DFT results

rev-vdW-DF2 gives AlH(CH₃)₂I adsorbed on the Al/Sc-terminated Al₃Sc(111) surface (remark: some starts fell apart, so it may be short-lived) a shortest Al–Sc bond length between adsorbate and surface of 3.44 Å, a shortest H–Al bond length between adsorbate and surface of 1.89 Å, a shortest H–Sc bond length between adsorbate and surface of 2.10 Å, a shortest I–Sc bond length between adsorbate and surface of 3.02 Å, an aluminum–carbon bond length in the adsorbate of 1.96 Å and an aluminum–hydrogen bond length in the adsorbate of 1.81 Å.